DFT results

crystal; symmetry; case; method; wavenumber of the lowest-lying optical phonon at the Brillouin zone centre (negative if imaginary) [cm^-1]
Ag2 Rb2 Se1 Te1; P-6m2, hexagonal; -3% biaxial strain in (10-10), no Poisson relaxation; LDA; 42.85
Ir1 Pt4; I4/m, tetragonal; uniaxial strain ε = -2% along [110]; PBEsol; 105.0